Calculated properties

1. aqueous species Al(NO3)(OH)(H2O)4⁺, octahedral, singlet, ligand bound by 1 O; ligand, in any protonation state: nitrate: B3LYP-D4/C-PCM with no outer waters bond length from Al to the ligand's O 1.973 Å, bond length from Al to hydroxide 1.764 Å, shortest bond length from Al to water 1.920 Å, longest bond length from Al to water 1.959 Å